Simulation summary

clean (111) surface of copper, reaction Hf(NMe2)4 → Hf(NMe2)3* + NMe2* (Hf(NMe2)4 = tetrakis(dimethylamido)hafnium) at a full inhibitor layer of isopropanol (bound by iPrOH → C3H7O* + ½ H2; 3.4 per nm²), less one molecule per cell,, 1.48 nm² periodic slab model by r2SCAN+rVV10 (remark: not checked against measurements; the inhibitors move aside, over an unknown barrier) → E(adsorbed products) − E(separated reactants) -0.02 eV
NH-covered TiN(111) with one group on every site that the next nitrogen layer would occupy, reaction N-H* + MoOCl4 → N-MoOCl3* + HCl, 0.93 nm² periodic slab model by optB88-vdW//r2SCAN+rVV10 (remark: not checked against measurements; the path was followed in a higher electronic state) → E(adsorbed products) − E(separated reactants) -1.16 eV, desorption energy of the gaseous by-product 0.47 eV
clean (0001) surface of ruthenium, reaction Ru(tmm)(CO)3 → Ru(tmm)(CO)2* + CO* (Ru(tmm)(CO)3 = tricarbonyl(trimethylenemethane)ruthenium) at a full inhibitor layer of butylsilane (bound by SiH3(nBu) → SiC4H10* + H2; 6.3 per nm²), less one molecule per cell,, 1.57 nm² periodic slab model by r2SCAN+rVV10 (remark: not checked against measurements; a spectator ligand has slipped on or left its metal; other bonds change too; the inhibitors move aside, over an unknown barrier; the reference layer relaxed to a lower form) → E(adsorbed products) − E(separated reactants) 1.95 eV
amorphous HfO2 film surface with an areal OH density of 6.7/nm², reaction HfCl4 → HfCl3* + Cl* at a full inhibitor layer of imidazole (bound by imidazole + OH* → C3H3N2* + H2O; 3.3 per nm²), 1.19 nm² periodic slab model by optB88-vdW//r2SCAN+rVV10 (remark: not checked against measurements; one patch of a glass that a learned potential made) → E(adsorbed products) − E(separated reactants) -1.76 eV
amorphous SiO2 at an OH density of 4.1 per nm² on which Ru(cymene)(chd) has bound as O-Ru(cymene)(chd·H)* by taking H from a surface O-H*, reaction Ru(cymene)(chd·H)* + H2 → RuH(cymene)(chd·H)* + H* (with that H on an atom that held the fragment), 1.45 nm² periodic slab model by optB88-vdW//r2SCAN+rVV10 (remark: not checked against measurements; a product has no bond to the surface, and might desorb; one patch of a glass that a learned potential made; other bonds change too; the precursor's own reaction is doubtful; the slab has a lower form) → E(adsorbed products) − E(separated reactants) -0.60 eV
clean (110) surface of tungsten, reaction AlEt3 → C6H14Al* + H* (by C-H scission; AlEt3 = triethylaluminium) at a full inhibitor layer of aniline (bound by aniline → C6H6N* + ½ H2; 2.7 per nm²), 1.48 nm² periodic slab model by r2SCAN+rVV10 (remark: not checked against measurements; the inhibitors move aside, over an unknown barrier) → E(adsorbed products) − E(separated reactants) -0.96 eV
β-Si3N4(0001) with 6.0 OH and 6.0 NH per nm², carrying the product of O-H* + Mo(C6H6)2 → O-Mo(C6H6)(C6H6·H)*, reaction Mo(C6H6)(C6H6·H)* + H2 → MoH(C6H6)(C6H6·H)* + H* (with that H on an atom that held the fragment), 1.50 nm² cell by ωB97M-V//r2SCAN+rVV10 (remark: not checked against measurements; a product has no bond to the surface, and might desorb; other bonds change too; the slab has a lower form) → E(adsorbed products) − E(separated reactants) -0.43 eV